CoMnP4O12 (space group C2/c) | r²SCAN+U | average Co Bader charge 1.52 e | average Mn Bader charge 1.65 e | average P Bader charge 3.89 e | average O Bader charge -1.56 e
Sc6Ag5 (space group Immm, orthorhombic) | DFT-r2SCAN | average Sc Bader charge 1.47 e | average Ag Bader charge -1.77 e
VFe5Al2 (space group I4/mmm) | DFT-r2SCAN | average V Bader charge 0.84 e | average Fe Bader charge -0.65 e | average Al Bader charge 1.21 e
BaAl2Ge2 (space group I4/mmm) | DFT-r2SCAN | average Ba Bader charge 1.32 e | average Al Bader charge 1.68 e | average Ge Bader charge -2.35 e
Ca2SnS (space group R-3m, rhombohedral) | r²SCAN+rVV10 | average Ca Bader charge 1.43 e | average Sn Bader charge -1.31 e | average S Bader charge -1.55 e
K2UGeO6 (space group P4_2/m, tetragonal) | DFT-r2SCAN | average K Bader charge 0.87 e | average U Bader charge 3.05 e | average Ge Bader charge 2.43 e | average O Bader charge -1.20 e
CrRuF6 (space group R-3, rhombohedral) | r²SCAN+U | average Cr Bader charge 2.07 e | average Ru Bader charge 1.89 e | average F Bader charge -0.66 e
Pd12Au6Sn (space group R-3) | DFT-r2SCAN | average Pd Bader charge -0.03 e | average Au Bader charge -0.11 e | average Sn Bader charge 0.95 e
Ta2VO6 (space group P-31m) | r²SCAN+U | average Ta Bader charge 2.99 e | average V Bader charge 1.64 e | average O Bader charge -1.27 e
Ba2MgPt3Ge4 (space group P-4m2, tetragonal) | DFT-r2SCAN | average Ba Bader charge 1.26 e | average Mg Bader charge 1.53 e | average Pt Bader charge -1.12 e | average Ge Bader charge -0.17 e
Y2Ni4Ga3 (space group Cmce, orthorhombic) | DFT-r2SCAN | average Y Bader charge 1.62 e | average Ni Bader charge -0.68 e | average Ga Bader charge -0.18 e
ferrotapiolite (FeTa2O6) | r²SCAN+U | average Fe Bader charge 1.54 e | average Ta Bader charge 3.06 e | average O Bader charge -1.28 e
Pd7Se4 (space group P21212) | DFT-r2SCAN | average Pd Bader charge 0.10 e | average Se Bader charge -0.17 e
SmPdSn (space group Pnma, orthorhombic) | DFT-r2SCAN | average Sm Bader charge 1.55 e | average Pd Bader charge -1.14 e | average Sn Bader charge -0.42 e
CaLaGe (space group P-62m) | DFT-r2SCAN | average Ca Bader charge 1.23 e | average La Bader charge 1.10 e | average Ge Bader charge -2.33 e
C14H15ClO2 (space group P21) | r²SCAN+rVV10 | average C Bader charge 0.10 e | average H Bader charge 0.08 e | average O Bader charge -1.21 e | average Cl Bader charge -0.26 e
Ba3Si5 (space group Cmcm, orthorhombic) | DFT-r2SCAN | average Ba Bader charge 1.21 e | average Si Bader charge -0.72 e
Tl3Bi2InS6 (space group C2/m) | r²SCAN+rVV10 | average Tl Bader charge 0.60 e | average Bi Bader charge 1.35 e | average In Bader charge 1.42 e | average S Bader charge -0.99 e
orthorhombic BiF3 | DFT-r2SCAN | average Bi Bader charge 2.31 e | average F Bader charge -0.77 e
Ti4Cu3Zn2 (space group C2/m, monoclinic) | DFT-r2SCAN | average Ti Bader charge 1.07 e | average Cu Bader charge -0.92 e | average Zn Bader charge -0.76 e
TiVPd4 (space group Pmmm, orthorhombic) | DFT-r2SCAN | average Ti Bader charge 1.46 e | average V Bader charge 1.16 e | average Pd Bader charge -0.66 e
La6RhGe2 (space group P-62m) | DFT-r2SCAN | average La Bader charge 0.98 e | average Rh Bader charge -2.06 e | average Ge Bader charge -1.90 e
PtVS2 (space group R-3m) | DFT-r2SCAN | average Pt Bader charge 0.11 e | average V Bader charge 1.44 e | average S Bader charge -0.77 e
ordered Mg0.75Cd0.25Te (space group P-4m2, tetragonal) | r²SCAN+rVV10 | average Mg Bader charge 1.60 e | average Cd Bader charge 0.62 e | average Te Bader charge -1.36 e